PtPdTe3S, Ni replacing Pt in a sheet, site fraction 1/4 / r2SCAN meta-GGA (remark: doubtful: it includes the strain energy of another functional's geometry) / substitution energy 0.59 eV
germanium(IV) selenide in Fdd2, C replacing Ge (site 1 of 2), site fraction 1/12 / DFT (PBEsol) / substitution energy 3.04 eV
CoAg4Al3 in Pmm2, Pd replacing Co, site fraction 1/4 / BEEF-vdW (remark: doubtful: it includes the strain energy of another functional's geometry) / substitution energy -1.25 eV
chalcostibite copper antimony disulphide, Au replacing Cu, site fraction 1/8 / r2SCAN meta-GGA / substitution energy 1.08 eV
CdZn7S7Se in P3m1, Br substituting for Se, 1 in 4 / PET-OMat-S (machine-learned potential) / substitution energy -0.20 eV
Sr2CuO3 in Immm, Mg substituting for Cu, 1 in 5 / optPBE-vdW (remark: doubtful: it includes the strain energy of another functional's geometry) / substitution energy -2.77 eV
Ti3Sn in Pm-3m, Ca replacing Sn, site fraction 1/8 / TM (remark: doubtful: it includes the strain energy of another functional's geometry) / substitution energy 3.91 eV
Mg4Au2Zn in R-3m, Al replacing Zn, site fraction 1/7 / HSE06 hybrid DFT / substitution energy 0.26 eV